Simulation summary

ωB97M-V//r²SCAN+rVV10 gives the ligand transfer F* + Ga(CH3)3 → CH3* + GaF(CH3)2, which hands CH3 to a top Zr atom (originally bonded to 6 F) on (100)-oriented β-ZrF<sub>4</sub> surface (1.54 nm² slab cell) (remark: not checked against measurements) an energy of the most strongly bound state found (relative to the separated reactants) of -1.11 eV and a reaction energy (from the most strongly bound state found to the separated products) of 2.14 eV.
rev-vdW-DF2//r²SCAN+rVV10 predicts that the ligand transfer F* + SiCl2(CH3)2 → Cl* + SiFCl(CH3)2, which hands Cl to the added Ga atom (originally bonded to 6 F) on GaF<sub>3</sub>(01-12) with a single extra GaF<sub>3</sub> formula unit (2.01 nm² slab cell) (remark: not checked against measurements) has an energy of the most strongly bound state found (relative to the separated reactants) of -1.84 eV.